r²SCAN ΔSCF on r²SCAN+rVV10 geometries gives a surface Ti atom (bonded to 5 N, and to P of the adsorbate; 0.1 Å below the adsorbate-free surface's top heavy atom) beside reacted PCl3 (split into Cl2P (on Ti) and Cl (on Ti)) on bare TiN(100) (coverage 0.86 per nm²) (remark: its lab check passed, but had no case like this; other products may be lower) a Ti 2p3/2 CLS relative to the substrate component of 0.05 eV, a Ti 2p3/2 XPS shift due to initial-state effects, measured from the substrate's own peak of 0.03 eV and a final-state (screening) contribution to the Ti 2p3/2 binding energy shift from the substrate line of 0.02 eV.